At the HSE06//r²SCAN+rVV10 level, the removal of one surface atom as C(g) on bare diamond(100), with symmetric dimers (2×1) (1.01 nm² cell) (remark: not checked against measurements; an upper bound; r2SCAN+rVV10's magnetism here may be an artefact) shows an energy required for removal at the least strongly held site found, any ligands being taken from the surface of 10.34 eV.
According to PBEsol, Co4 cluster on Ti(0001) (most favorable adsorption geometry found, cluster unreacted with the surface) (remark: the same calculation in r2SCAN+rVV10 missed its lab check; the program warned about an electronic state; the slab's magnetism may be an artefact; its magnetic state differs between methods) has a formation energy per metal atom (reference: bulk metal) of -0.01 eV, a per-atom atomization energy of the supported cluster, to free atoms and the bare surface of 5.82 eV and a binding energy relative to separate adsorbed clusters of 2 and 2 atoms (positive if bound) of 0.28 eV.